Computed values

With HSE06 on r²SCAN geometries, we obtain for an O atom (bonded to 1 In, 1 Ga and 1 Zn at 1.92 to 2.05 Å) in a-InGaZnO (In:Ga:Zn = 1:2:1) (defect-free, quenched sample 3) (remark: such values missed their lab check; a learned potential made the glass) a ¹⁷O quadrupolar coupling constant C_Q of 4.25 MHz.

Calculations on the dissociation of adsorbed SiH(CH3)2 into adsorbed Si(CH3)2 and H on Cu(111) with harmonic transition-state theory on RPBE//rev-vdW-DF2 yield a log₁₀ of the forward rate constant kf (s⁻¹) at 200 °C of 10.4, a log₁₀ of the forward rate constant kf (s⁻¹) at 300 °C of 11.0, a log₁₀ of the forward rate constant kf (s⁻¹) at 400 °C of 11.4 and a log10 of the reverse rate constant in s⁻¹ at 300 °C, per site at unit coverages of 11.3.

With GGA-PBEsol, we obtain for interstitial He at the 1/2⟨111⟩ screw dislocation in W (Im-3m) (Burgers vector 1/2⟨111⟩, line along ⟨111⟩, one defect per 8.2 Å of line) a shortest interatomic distance to He in the bulk crystal of 1.88 Å and a Löwdin atomic charge on He (bulk) of 0.25 e.

With r²SCAN + T-matrix and Boltzmann transport, we obtain for Si-site In (InSi) in beta-Si3N4 (charge -3, In relaxed off the site, like an interstitial beside a vacancy, no free-carrier scattering, 1e20 defects/cm³) (remark: this method missed its lab check on dopants that give free carriers; this method makes the pure crystal's conductivity far too high) a mean phonon-defect scattering rate at 2 THz (mass perturbation only) of 1.6 ns⁻¹, a mean phonon-defect scattering rate at 3 THz (mass perturbation only) of 15 ns⁻¹, a mean phonon-defect scattering rate at 4 THz (mass perturbation only) of 59 ns⁻¹, a mean phonon-defect scattering rate at 6 THz (mass perturbation only) of 190 ns⁻¹, a mean phonon-defect scattering rate at 8 THz (mass perturbation only) of 91 ns⁻¹ and a mean phonon-defect scattering rate at 12 THz (mass perturbation only) of 65 ns⁻¹.

With r²SCAN+rVV10, we obtain for the reaction Si-H + H2 → Si-H + H2 of one molecule with one Si-H bond in a-Si:H with C_H = 10 at.% (simulation cell: H12Si108) (lowest found in a search over such bonds) (remark: barely checked against measurements; a learned potential made the glass; some cells of the glass have a lower form; probably about 0.2 eV too low, to judge by coupled cluster on molecules; a higher saddle may lie on the way) a saddle-point energy (isolated molecule + pristine glass taken as zero) of 1.89 eV.

Calculations on β-Ga2O3:Ge (C2/m, [Ge] = 6.3×10²⁰ cm⁻³, on 1.67% of Ga sites) (periodic array of neutral dopants, site beside 4 O, at the undoped r2SCAN lattice, site symmetry m, no spin-orbit coupling) with TASK on r²SCAN geometries (remark: not checked against measurements; another form is close in energy, and other methods may prefer it) yield an rms electron–impurity matrix element times supercell volume at momentum transfer 0.56 Å⁻¹, 0.92 eV from the band edge of 92 eV Å³.

Calculations on the Sn–S complex (SnSi–SSi) in Si (net spin 0 μB at charge +2 and 1 μB at charge +1) with DD-r²SCAN yield a mass-weighted structural difference ΔQ = (Σ mi ΔR_i²)^½ between charge states +2 and +1 of 0.79 amu^½ Å and a maximum displacement of any atom between the q = +2 and q = +1 geometries of 0.04 Å.

With r²SCAN+rVV10, we obtain for an interstitial Na atom (Na_i) in As1 Ge1 Se1 (Pnna) (remark: this charge state isn't settled) a Bader charge on Na for defect charge state q = -1 of 0.84 e.

With r²SCAN+rVV10, we obtain for a slab model of the monoclinic ZrO2 (011) surface (P21/c, free-standing, 8 cation layers) (at -3% biaxial strain, bare) (remark: not checked against measurements; the k-mesh can miss a band edge) a depth of the bulk conduction band minimum below the mean vacuum level of the two faces of 3.10 eV.

With harmonic transition-state theory on r²SCAN+rVV10//rev-vdW-DF2, we obtain for the reaction Ir(cyclo[C(CHCH3)CHCHCHCH])(cod)* → Ir(cod)* + cyclo[C(CHCH3)CHCHCHCH]* on Si-terminated IrSi(011) (axes b < a < c) (cod: 1,5-cyclooctadiene) (remark: the same calculation in rev-vdW-DF2 missed its lab check on barriers; no saddle was found on the path) a log₁₀ of the forward rate constant kf (s⁻¹) at 200 °C of 9.8, a log₁₀ of the forward rate constant kf (s⁻¹) at 300 °C of 10.6, a log₁₀ of the forward rate constant kf (s⁻¹) at 400 °C of 11.1 and a log10 of the reverse rate constant in s⁻¹ at 300 °C, per site at unit coverages of 0.8.

Calculations on an O atom (bonded to 1 In and 3 Zn; 2.71 Å from the defect) at an O vacancy holding one H (charge +1; as H on metal; the missing O was bonded to 1 Ga and 3 Zn; nearest metals Zn at 1.7 Å, Zn at 1.9 Å, Zn at 2.2 Å, Ga at 2.9 Å and Zn at 2.9 Å) in amorphous In-Ga-Zn oxide (In:Ga:Zn = 1:3:6) with HSE06 on r²SCAN geometries (remark: such values missed their lab check; a learned potential made the glass) yield a ¹⁷O quadrupolar coupling constant C_Q of 1.55 MHz.

Calculations on gaseous SnOI2 (name: diiodooxotin) with PBE0-D3(BJ)//ωB97X-D3(BJ) (remark: not checked against measurements) yield a vertical ionization potential of 9.30 eV, an adiabatic ionisation energy of 8.93 eV and an AEA of 3.03 eV.